Calculations on MoTi$_{3}$N$_{2}$ [Imm2] (+1.5% uniaxial deformation along [010], cell otherwise fixed) with DFT-LDA yield a N(E) within ~0.2 eV of E$_{F}$ of 0.702 states/eV per atom, an elastic strain energy of 3.336 meV per atom and a uniaxial tensile stress (negative in compression) of 5.610 GPa.
With PBEsol+D3(BJ), we obtain for InBPSb [R3m] a m$_{e}$* of 0.30 m_e.
With DFT (PBE), we obtain for Ni$_{2}$Pt$_{2}$MoTi [C2/m] ((001)-plane biaxial strain: +1%) a longest center-to-vertex distance in the Ti coordination polyhedron of 2.807 angstrom and a strain perpendicular to the (001) plane of -1.088 %.
With vdW-DF-C09, we obtain for Al3S4 [Fd-3m] (+1.12% shear strain between [001] and [110]) a N(E) within ~0.4 eV of E$_{F}$ of 0.233 states/eV per atom, an elastic strain energy of 0.203 meV per atom and a τ of 0.305 GPa.